Calculated properties

Calculations on a lead substitutional on strontium (Pb_Sr) in Sr2ZrSnO6 (I4/m) (on 1 of 6 sublattice sites) with PET-OMat-S+D3(BJ) (machine-learned potential) yield a substitution energy E_sub of 4.22 eV.

Calculations on Ba substituting for Ce in CeLaRu4 (F-43m) (1 in 4) with DFT (PBEsol) yield a unit cell dimension a of 7.571 Å, a doped-site bond distance d_avg, averaged over the 16 nearest neighbours of 3.258 Å and a relative variation of the volume per atom of 1.864 %.